Crystal	Space group	Case	Method	Remark	Result
dysprosium-doped wurtzite AlN (16.7% of cation sites)	-	no applied stress, one SQS realization with cell contents Al₄₀Dy₈N₄₈	DFT (PBEsol)	the same calculation in r2SCAN+rVV10 missed its lab check	k_t² 10.3 %
carbon	Fd-3m, No. 227	constant hydrostatic P = −2 GPa, tension ∥ [100], other σij relaxed, σ and ε referenced to the state under P alone	DFT (r2SCAN)	-	ε_trans along [010] at ε_axial = +1% -0.1 %; ε_trans along [010] at ε_axial = +2.5% -0.2 %; ε_trans along [010] at ε_axial = +5% -0.3 %; ε_trans along [010] at ε_axial = +7.5% -0.4 %; ε_trans along [010] at ε_axial = +10% -0.4 %; ε_trans along [010] at ε_axial = +12.5% -0.4 %
monoclinic hafnium oxide	-	As-on-O substitution, O site surrounded by 3 Hf atoms averaging 2.08 Å away, m_tot(q = +1) = 0 μB, m_tot(q = 0) = 1 μB	DD-r2SCAN	it has rearranged away from the named sites; a lower electronic state was found; one charge is never the lowest (negative U); such values missed their lab check	emission bandwidth at 0 K for electron capture by a center of charge +1 0.51 eV
gas-phase dissociative ionization e⁻ + AlCp → Al⁺ + Cp + 2 e⁻	-	-	r2SCAN-D4//ωB97X-D3(BJ)	not checked against measurements	thermodynamic threshold energy at 0 K 10.06 eV
SiHMe3 adsorbed on α-cristobalite SiO2(101) with 4.9 Si-CH3 per nm²	-	adsorbed without dissociation, 0.61/nm²	RPBE-D3//r2SCAN+rVV10	not checked against measurements	adsorbate binding energy Eb (more negative = stronger binding) -0.36 eV
gas-phase dissociative ionization e⁻ + GaMe2(NH3) → GaMe(NH3) + CH3⁺ + 2 e⁻	-	-	B2GP-PLYP-D3(BJ)//ωB97X-D3(BJ)	not checked against measurements	thermodynamic threshold energy at 0 K 11.39 eV
reaction NH₃ + GeH₂(GeH₃)₂ → GeH₄ + GeH₂(NH₂)(GeH₃) in aqueous solution	-	undissociated solutes at 1 mol L⁻¹ in pure water, no explicit solvent molecules	r2SCAN-D4/SMD//B3LYP-D4	checked against only a few measurements	reaction Gibbs energy ΔrG at 25 °C 39.5 kJ/mol
Σ5 (310)[001] symmetric tilt grain boundary in CsCl-type IrAl containing interstitial O	-	area per solute atom of 0.85 nm²	RPBE	not checked against measurements	E_seg,min (bulk interstitial reference in IrAl, negative = bound) -2.85 eV
Ni₅Al₃	Cmmm, No. 65	Ni-on-Al antisite, Al(2b) site, setting with a < b	RPBE + defect scattering theory	not checked against measurements	direction-averaged residual resistivity per atomic percent in the dilute limit 11.6 μΩ cm per at.%
Cu(111) (clean surface)	-	reaction C5HF6O2* + H2 → Hhfac + H* at a full inhibitor layer of hexafluoroacetylacetone (enol) (bound by Hhfac → C5HO2F6* + ½ H2; 2.7 per nm²), supercell area of 1.48 nm²	r2SCAN+rVV10	this method missed its lab check on layers' densities and losses; a lower path may exist	transition-state energy referenced to the reactants at infinite separation 0.58 eV; largest barrier from a minimum on the path itself 0.53 eV
the aqueous cleavage of the Si-N bond of Si(OSiH3)(NH2)2-NHSiH3 (a cluster model of silicon oxynitride) by HF	-	3 further explicit waters, etchant at 1 mol/L, associative path	ωB97M-V/SMD//B3LYP-D4	this method missed its lab check; the change with temperature is unreliable; probably overstates the barrier, as another protonated group would leave first; ωB97M-V's Si-N barriers are far below those from measured etch rates	Gibbs free energy of activation ΔG‡ at 80 °C for the greatest climb from the reactants or any previously reached minimum 68.4 kJ/mol; log₁₀(k_TST/s⁻¹) per bond (80 °C, [etchant] = 1 M) 2.7
gaseous SnH3(SH)	-	name: trihydrido(sulfanyl)tin	r2SCAN-D4//ωB97X-D3(BJ)	not checked against measurements	vertical ionisation energy (VIE) 9.41 eV; IP_ad 9.15 eV; adiabatic EA 0.46 eV; negative-ion vertical detachment energy 1.71 eV
oxygen vacancy near the interface between a HfO₂/SiO₂ stack and Si₀.₇₅Ge₀.₂₅(001) strained to the silicon lattice	-	0.3 Å into the Si0.75Ge0.25 from interface 1, the upper (001) face of Si0.75Ge0.25 against SiO2, total charge +1, reaction: Si-H-Si → Si-Si + H on a nearby anion	HSE06 + transition-state theory with a kT/h prefactor	one path at one site in one model; the products have a lower arrangement; not checked against measurements	log10 kr (s⁻¹, ZPE-corrected, T = 125 °C) -3.2; log10 kr (s⁻¹, ZPE-corrected, T = 400 °C) 3.6
isolated neutral Mg–Cs atom pair	-	lowest electronic state found, interaction energy divided by the bare nuclear Coulomb repulsion	scalar-relativistic r2SCAN	not checked against measurements	V(r)/[Z₁Z₂e²/(4πε₀r)] at a separation of 0.2 Å 0.240; V(r)/[Z₁Z₂e²/(4πε₀r)] at a separation of 0.25 Å 0.185; V(r)/[Z₁Z₂e²/(4πε₀r)] at a separation of 0.3 Å 0.148; V(r)/[Z₁Z₂e²/(4πε₀r)] at a separation of 0.35 Å 0.120; V(r)/[Z₁Z₂e²/(4πε₀r)] at a separation of 0.4 Å 0.0967; V(r)/[Z₁Z₂e²/(4πε₀r)] at a separation of 0.45 Å 0.0789
bare α-MoO3(010)	-	ligand transfer O* + NbF5 → O-NbF4* + F*, which hands F to a top Mo atom (originally bonded to 6 O), 1.29 nm² cell	transition-state theory on r2SCAN+rVV10	not checked against measurements; a higher saddle may lie on the way; a lower path may exist; the slab may be too thin	log10 of the rate per vacant site in s⁻¹ for barrier crossing from the gas phase, 1 Torr and 150 °C -3.6; log10 of the rate per vacant site in s⁻¹ for barrier crossing from the gas phase, 1 Torr and 250 °C -2.9; log10 of the rate per vacant site in s⁻¹ for barrier crossing from the gas phase, 1 Torr and 350 °C -2.5; lg(k/s⁻¹) at 150 °C, reactant already adsorbed 0.6; lg(k/s⁻¹) at 250 °C, reactant already adsorbed 2.7; lg(k/s⁻¹) at 350 °C, reactant already adsorbed 4.2
amorphous In-Ga-Zn oxide (In:Ga:Zn = 1:3:2)	-	Ga atom (neighbours O at 1.83, 1.85 and 1.91 Å; H at 1.62 Å; nearest metal Ga at 2.86 Å; 1.62 Å from the defect) at an O vacancy holding one H (charge 0; as H on metal; the missing O was bonded to 1 In and 3 Ga; nearest metals Ga at 1.7 Å, In at 2.2 Å, Ga at 2.3 Å, Ga at 2.4 Å and Ga at 3.0 Å)	DFT (r2SCAN)	not checked against measurements; a learned potential made the glass; this method's Ga and In couplings were 30 to 70% too small in two measured radicals; the isotropic part lacks core polarization; this form is never the stable one in HSE06	⁶⁹Ga isotropic hyperfine coupling constant 196 MHz; ⁶⁹Ga principal hyperfine coupling (smallest in magnitude) 179 MHz; intermediate-magnitude ⁶⁹Ga A-tensor principal component 180 MHz; ⁶⁹Ga hyperfine principal value (largest in magnitude) 230 MHz
TiN(100) clean surface	-	reaction SiH(NMe2)3 → SiH(NMe2)2* + NMe2* (dissociative adsorption), surface supercell of 1.16 nm²	r2SCAN+rVV10	its electronic state is in doubt	transition-state Bader charge of the reacting Ti atom 1.96 e; transition-state Bader charge of the reacting Si atom 3.05 e
gas-phase reaction AlHMe2 + H2O → AlHMe(OH) + CH4	-	-	PBE0-D3(BJ)	not checked against measurements; the reactants first form a complex; the barrier from the reactants' complex may be much higher	one-step barrier height in enthalpy at 298 K with respect to the free reactants -21.8 kJ/mol; ΔS^‡ of the elementary step at 298 K and 1 bar, vs. separated reactants -154 J/(mol K)
Y,Ta-codoped polar orthorhombic HfO₂ (Pca2₁) with 12.5% Y and 12.5% Ta on the cation sites	-	no applied stress, one SQS realization with cell contents Hf₂₄Y₄Ta₄O₆₄	HSE06 on r2SCAN+rVV10 geometries	not checked against measurements	calculated Eg (counting any defect levels) 5.2 eV
sandwich of non-crystalline Al₂O₃ between TaN(001) slabs (oxygen content raised by 4.8 atoms per nm²)	-	O atom (bonded to 2 Al at 1.72 to 1.74 Å with an angle of 123°; 4.3 Å into the amorphous Al2O3 from the electrode's outer plane) in a stack	r2SCAN ΔSCF	atoms' shifts narrowly missed their lab check; one small model of the interface; the stack has a lower, rebuilt form; the shift's zero is unsure by a few tenths of an eV	O 1s core-level shift with respect to the mean binding energy in a-Al₂O₃ 3–5.5 Å from the metal -1.25 eV
gaseous SiF3Cl⁻	-	doublet, anion of: chlorotrifluorosilane	ωB97X-D3(BJ)	-	zero-point vibrational energy 0.243 eV; ω_min (harmonic) 155 1/cm; highest normal-mode frequency (harmonic) 825 1/cm
Mo(110), with half a layer of O in threefold hollows (2×1)	-	Ga atom (bonded to 3 C, and to O of the surface) of intact adsorbed GaEt3, coverage 0.89 per nm²	PBEsol ΔSCF on r2SCAN+rVV10 geometries	its lab check passed, but had no case like this; its calibration, in a metal, may not carry over; at best metastable, as a reacted form is lower	Ga 2p3/2 binding energy (referenced to the Fermi level, calibrated to one measured line) 1115.70 eV
amorphous TiO₂ surface bearing 4.1 OH groups per nm²	-	tetrakis(dimethylamido)titanium adsorbed on a full inhibitor layer of (dimethylamino)trimethylsilane (bound by SiMe3(NMe2) + H* → SiC3H9* + C2H7N; 3.4 per nm²), less one molecule per cell,, supercell area of 1.46 nm²	HSE06-D3(BJ)//r2SCAN+rVV10	not checked against measurements; one patch of a glass that a learned potential made	ΔE_ads for the molecularly adsorbed state (negative = stable) -0.89 eV
tantalum nitride	P-6m2, No. 187	H diffusing interstitially, H at the maximum of the energy profile for [001] diffusion, neighboring 1 N	DFT (r2SCAN)	-	H Bader charge 0.34 e; H Bader volume 1.6 Å³